Sc₂AsTe (space group P6₃/mmc, #194), -3% biaxial strain parallel to (0001), zero out-of-plane strain
functional: WC
calculated band-gap energy: 0.00 eV

YPd2Al3 (space group P6/mmm), -1.5% biaxial strain in the (10-10) plane
functional: PBEsol+SOC
calculated band-gap energy: 0.00 eV

Ti₄Al₃ (space group P6/mmm, #191)
functional: HSE06
calculated band-gap energy: 0.00 eV

LiTlS2 (space group P-4m2)
functional: r²SCAN
calculated band-gap energy: 1.22 eV

Cu2GeCl6 (space group R-3), on the lattice of Cu2SnCl6
functional: r²SCAN
calculated band-gap energy: 0.80 eV

cinnabar-type CdTe (space group P3121), +1% uniaxial strain along [1-100], other dimensions held
functional: HSE06
calculated band-gap energy: 0.84 eV
lab value: unstrained CdTe (zinc blende, F-43m): band gap = 1.5 eV

Sn₃Ge₄C (space group P3m1, #156), under 1.5 GPa pressure
functional: HISS
calculated band-gap energy: 0.00 eV

MgAu₅Al (space group P4/mmm, #123)
functional: HSE06
calculated band-gap energy: 0.00 eV